First-principles data

Within transition-state theory on r2SCAN+rVV10, the reaction O-[C3H9Si]* + Ru(EtCp)(dmpd) → O-Ru(EtCp)* + [C3H9Si]dmpd (Ru(EtCp)(dmpd) = (2,4-dimethylpentadienyl)(ethylcyclopentadienyl)ruthenium) at a full inhibitor layer of (dimethylamino)trimethylsilane (bound by SiMe3(NMe2) + H* → SiC3H9* + C2H7N; 2.8 per nm²) on amorphous SiO2 with 4.1×10¹⁴ OH/cm² (A = 1.45 nm², P = 10 Pa) (remark: not checked against measurements; from a constrained structure, not a true saddle; one patch of a glass that a learned potential made; the slab has a lower form; with estimated vibrations) is found to have a log10(A / s⁻¹) for the reaction from the adsorbed state at 250 °C of 13.4 and a log10 of the rate constant from the adsorbed state in s⁻¹ at 250 °C of -24.6.
the reaction Al(hfac)(CH3)2* → Al(hfac)(CH3)* + CH3* on Al-terminated θ-CuAl2(001) (hfac: hexafluoroacetylacetonate) was studied in rev-vdW-DF2 (remark: this method missed its lab check; the barrier may be too low, as DFT didn't follow the whole path), where its activation energy from the adsorbed reactant equals 0.49 eV and its transition-state energy referenced to the vapor-phase reactant equals -2.01 eV.
bare Mo(100) following sulfur adsorption, 15.2 × 10¹⁴ cm⁻² S added (surface area of 0.79 nm² per cell) was studied in r2SCAN+rVV10 (remark: a rebuilt layer, which a real surface needn't reach; from a provisional projection; r2SCAN+rVV10's magnetism here may be an artefact), where its average back-bond ICOHP to Mo before surface modification (bonds that stay intact, surface Mo that receives 3 added S) equals -2.12 eV and its mean ICOHP of the intact Mo–Mo back bonds after modification, for surface Mo bonded to 3 added S equals -1.32 eV.
Within PBEsol (partly with r2SCAN force constants) + T-matrix and Boltzmann transport, W on B's site in zinc-blende BP (F-43m) (charge -1, no free-carrier scattering, 1e20 defects/cm³) (remark: the same calculation in r2SCAN missed its lab check on dopants that give free carriers; from a small supercell, whose images affect the defect strongly) is found to have a mean rate of pure mass-difference scattering of phonons by defects at 1.5 THz of 1.7 ns⁻¹, a mean rate of pure mass-difference scattering of phonons by defects at 2 THz of 7.9 ns⁻¹, a mean rate of pure mass-difference scattering of phonons by defects at 3 THz of 220 ns⁻¹, a mean rate of pure mass-difference scattering of phonons by defects at 4 THz of 470 ns⁻¹, a mean rate of pure mass-difference scattering of phonons by defects at 6 THz of 66 ns⁻¹ and a mean rate of pure mass-difference scattering of phonons by defects at 8 THz of 66 ns⁻¹.
Within HSE06 on r2SCAN geometries, an In atom (bonded to 5 O; 3.50 Å from the defect) at an O vacancy holding two H (charge 0; as two H on metals; the missing O was bonded to 1 In and 3 Zn; nearest metals Zn at 1.9 Å, Zn at 2.1 Å, In at 2.1 Å, Zn at 2.8 Å and Zn at 3.3 Å) in amorphous 3:1:1 indium-gallium-zinc oxide (remark: such values missed their lab check, which had only other elements; a learned potential made the glass; the sign means little, as η is near 1) is found to have a C_Q (e²qQ/h) of ¹¹⁵In of 292 MHz.
gaseous Rh(allyl)(CO)3 (name: (allyl)tricarbonylrhodium) was studied in ωB97M-V without VV10//ωB97X-D3(BJ), where its μ_tot equals 1.67 D.
Within HSE06, Re on Hf's site in HfO2 (Pca21) (with the pure elements as reservoirs) (remark: a hybrid suits this metal reservoir poorly; not checked against measurements) is found to have a midgap formation energy of 7.77 eV, a favoured charge state with the Fermi energy at the middle of the band gap of 1 e, an E_form at the VBM (q = +3) of 1.41 eV, an E_form at the VBM (q = +2) of 2.90 eV, an E_form at the VBM (q = +1) of 4.74 eV and an E_form at the VBM (q = 0) of 7.80 eV.
Within r2SCAN on HSE06 geometries, the complex formed by substitutional Al on the Ga site and the O self-interstitial (Al(Ga)–O(i)) in InGaZnO4 (P2/m) (Ga and Zn ordered in rows, charge +1, spin 1/2, about Cs symmetry, nucleus: In with 6 O at 2.09 to 2.27 Å, 3.01 Å from the atom with the most spin, mean of 2 alike) is found to have a ¹¹⁵In nuclear quadrupole coupling constant of 177 MHz and a local spin population from Voronoi analysis of 0.004 electrons.
Within r2SCAN, one H atom captured by the Ti monovacancy in TiC (Fm-3m) (5 Ti neighboring H, with off-lattice displacement of host C) (remark: not checked against measurements; the lone vacancy reconstructs, with host C displaced off the lattice sites) is found to have an interstitial H–vacancy binding energy without zero-point correction (positive = attractive) of 1.79 eV and a vacancy trapping energy of interstitial hydrogen with zero-point correction (positive when trapping is favorable) of 1.93 eV.
Within ωB97X-D3(BJ), the gas-phase conversion of AlH(CH3)2 to Al(SiCl3)(CH3)2 via silylation by Si2Cl6 with release of SiHCl3 is found to have a ΔrS(298 K, 1 bar) of 17.0 J/(mol K) and a zero-point energy correction to the reaction enthalpy of 5.5 kJ mol⁻¹.
Within r2SCAN+rVV10, aluminum and tantalum co-doped o-HfO2 (Pbcn), dopant contents 6.25% Al and 6.25% Ta of cation sites (fully relaxed, single Hf28Al2Ta2O64 SQS) is found to have an average effective coordination number of O of 2.9 and a d_mean(O), bond length of 2.061 Å.
A substitutional Mn atom (Mn(Ta)) in Ta (Im-3m) was studied in r2SCAN, where its net Bader charge of manganese equals -0.65 e, its μ(Mn) equals 0.0 μB, its defect relaxation volume equals -7.4 Å3 and its shortest manganese-tantalum distance equals 2.75 Å.
Within ωB97X-D3(BJ), gaseous AsH2(NEt2) (name: (diethylamino)arsine) is found to have a shortest centre–ligand As–H bond distance of 1.519 Å, a center-to-ligand d_max(As–H) of 1.535 Å, an As–N distance of 1.844 Å, a hydrogen–arsenic–hydrogen angle of 92 °, a minimum H-As-N angle of 98 ° and a θ_max(H–As–N) of 100 °.
Within LAK on r2SCAN geometries, an O atom (bonded to 1 In and 2 Ga; 2.99 Å from the defect) at interstitial H (charge -1; as H on metal; nearest metals Ga at 1.6 Å, Ga at 2.9 Å, Ga at 3.1 Å, In at 3.2 Å and In at 3.2 Å) in amorphous 1:4:1 indium-gallium-zinc oxide (remark: such values missed their lab check; a learned potential made the glass; usually not the lowest form at this charge; includes a lasting rearrangement of the glass) is found to have a ¹⁷O quadrupole coupling C_Q (eQV_zz/h) of 6.39 MHz.
Substitutional B on the Ga site (B(Ga)) in monoclinic Ga2O3 (Wyckoff position 4i, 4-fold coordinated by O, average bond length 1.85 Å) was studied in r2SCAN with HSE06 band edges + a polaron self-interaction correction (remark: the host's gap may be too narrow), where its donor level (0/+) above Ev equals 1.00 eV and its donor level (0/+) below Ec equals 3.20 eV.
ZrO2 in the tetragonal P42/nmc structure with La replacing 6.25% of the cations, charge-balanced by vacancies on 1.56% of the O sites (epitaxially strained to the (111) plane of the polar phase at +3% biaxial strain, in its own lowest-energy orientation, single Zr30La2O63 SQS) was studied in PBEsol (remark: not checked against measurements; the tetragonal cell is distorted, and is tetragonal only on average), where its ⟨ε∞⟩ equals 5.38.
A substitutional Mn atom (Mn(Au)) in Au (Fm-3m) was studied in RPBE, where its Mn defect site moment along the supercell's total magnetic moment equals 4.23 μB.
Within r2SCAN, the 180° domain wall on (010) in polar orthorhombic (Pca21) ZrO2 (with the tetragonal pattern reversed and the polar layers in register, which is locally Pbca, strained across the polar axis by 0% along a and -3% along b) (remark: not checked against measurements; a lower form on the path isn't counted) is found to have a σDW of -51.3 mJ/m² and an activation energy for concerted one-step motion of the full wall with oxygen crossing the cation plane of 138.0 mJ/m².
gaseous NiOF⁺ (quintet, cation of: fluorooxonickel) was studied in B2GP-PLYP-D3(BJ)//ωB97X-D3(BJ) (remark: the singlet is spin-contaminated, so the true gap may differ much; a ground state's spin is unsure), where its electronic energy of the S = 0 state relative to the S = 2 state equals 0.02 eV.
Within r2SCAN+rVV10, wurtzite AlN with Yb on 25% of the cation sites (stress-free, one quasi-random Al36Yb12N48 cell) is found to have a mean in-plane Born effective charge of Al (plane normal to c) of 2.60 e, a mean transverse (Born) effective charge Z*T of Al for displacement and polarization along c of 2.71 e, a mean in-plane Born effective charge of Yb (plane normal to c) of 2.93 e, a mean transverse (Born) effective charge Z*T of Yb for displacement and polarization along c of 3.23 e, a mean in-plane Born effective charge of N (plane normal to c) of -2.68 e and a mean transverse (Born) effective charge Z*T of N for displacement and polarization along c of -2.84 e.
Within r2SCAN, interstitial Mo in amorphous HfAl2O5 (charge q = 0, average of all cells) (remark: a learned potential made the glass) is found to have a Bader charge of Mo in the initial-state minimum before the hop of 0.81 e, a net spin moment at the initial site of the migration path of 1 μB, a closest-atom distance from Mo at the starting site for migration of 2.11 Å and a strain energy of the amorphous host at the initial state of the hop of 2.12 eV.
Within rev-vdW-DF2, an adlayer of SiF on the Si-terminated (111) surface of C54 TiSi2 (in-plane cell area 1.36 nm²) (remark: the surface itself rearranges; lies above a mixture of thinner and denser layers in rev-vdW-DF2) is found to have a Φ at 2.9 adsorbates per nm² of 5.39 eV, a Bader net charge per adsorbed species (mean) at 2.9/nm² of -0.20 e, a Φ at 10.3 adsorbates per nm² of 6.54 eV and a Bader net charge per adsorbed species (mean) at 10.3/nm² of -0.10 e.
An O atom (bonded to 3 In and 1 Zn; 3.58 Å from the defect) at interstitial H (charge -1; as a hydroxyl; nearest metals Zn at 2.5 Å, In at 2.6 Å, In at 2.8 Å, In at 2.9 Å and In at 2.9 Å) in amorphous oxide of In and Zn in the atomic ratio 5:1 was studied in r2SCAN (remark: not checked against measurements; a learned potential made the glass; it may ionize in a larger cell; metals trap two of the electrons, and in HSE06 such forms are almost never as stable as charge +1; includes a lasting rearrangement of the glass; without the cell's charged background, about 0.2 eV higher per unit of positive charge; with the core hole its sign may differ), where its initial-state ΔBE(O 1s) vs. the O mean in the defect-free film equals -0.07 eV and its O 1s binding energy shift in the initial-state approximation, relative to the same atom without the defect equals -0.25 eV.
Within r2SCAN-D4//ωB97X-D3(BJ), the electron-induced dipolar dissociation of gaseous MoBr2(CO)3 into Br⁻ and MoBr(CO)3⁺ (remark: not checked against measurements; a ground state's spin is unsure) is found to have a 0 K thermochemical limit for the reaction of 7.76 eV.